compound; system; method; remark; result
clean W(110); "reaction [C3H5O]* + MoCl5 → Cl* + [C3H5O]MoCl4 at a full inhibitor layer of acetone (bound by acetone → C3H5O* + ½ H2; 4.7 per nm²), supercell area of 1.48 nm²"; r2SCAN+rVV10; "not checked against measurements; the top may be a constrained point on the way into the layer"; energy of the transition state with respect to the separated reactants -0.77 eV
aminated (001) facet of monoclinic HfO2 with bridge sites occupied by NH2 at 3.8 groups/nm² and OH at 3.8 groups/nm²; reaction N-H* + Hf(NMe2)4 → N-Hf(NMe2)3* + HNMe2 (Hf(NMe2)4 = tetrakis(dimethylamido)hafnium), supercell area of 1.06 nm²; rev-vdW-DF2//r2SCAN+rVV10; "r2SCAN+rVV10 missed its lab check on barriers; the slab has a lower form"; energy of the transition state with respect to the separated reactants -0.41 eV
clean Ru(0001); "reaction [C6H5S]* + Ru(tmm)(CO)3 → [C6H5S]Ru(tmm)(CO)2* + CO (Ru(tmm)(CO)3 = tricarbonyl(trimethylenemethane)ruthenium) at a full inhibitor layer of benzenethiol (bound by PhSH → C6H5S* + ½ H2; 1.9 per nm²), supercell area of 1.57 nm²"; r2SCAN+rVV10; "not checked against measurements; from a constrained structure, not a true saddle"; "energy of the transition state with respect to the separated reactants 0.50 eV; transition-state energy relative to the adsorbed state 1.13 eV"
clean Cu(111); "reaction Cu(dmap)2 → C10H23CuN2O2* + H* (by C-H scission; Cu(dmap)2 = bis(1-dimethylamino-2-propoxo)copper), supercell area of 1.48 nm²"; optB88-vdW//r2SCAN+rVV10; r2SCAN+rVV10 missed its lab check on barriers; energy of the transition state with respect to the separated reactants -1.44 eV
clean TiN(100); "reaction [CH3O3S]* + Ru(tmm)(CO)3 → [CH3O3S]Ru(tmm)(CO)2* + CO (Ru(tmm)(CO)3 = tricarbonyl(trimethylenemethane)ruthenium) at a full inhibitor layer of methanesulfonic acid (bound by MeSO3H → CH3SO3* + ½ H2; 5.6 per nm²), supercell area of 1.78 nm²"; r2SCAN+rVV10; not checked against measurements; "energy of the transition state with respect to the separated reactants 1.48 eV; E(adsorbed products) − E(separated reactants) 1.18 eV; reaction energy from the separated reactants to the separated products 1.33 eV"
OH-terminated amorphous SiO2 (4.1 OH nm⁻²); "reaction Ru(tmm)(CO)3 → Ru(tmm)(CO)2* + CO (Ru(tmm)(CO)3 = tricarbonyl(trimethylenemethane)ruthenium) at a full inhibitor layer of phenol (bound by phenol + OH* → C6H5O* + H2O; 4.1 per nm²), less one molecule per cell,, supercell area of 1.45 nm²"; ωB97M-V//r2SCAN+rVV10; "not checked against measurements; from a constrained structure, not a true saddle; one patch of a glass that a learned potential made; the constraint may raise the top; the slab has a lower form"; "energy of the transition state with respect to the separated reactants 1.67 eV; transition-state energy relative to the adsorbed state 2.38 eV; inhibitor-induced shift in transition-state energy (inhibited minus uninhibited surface, each at its best site) 0.83 eV"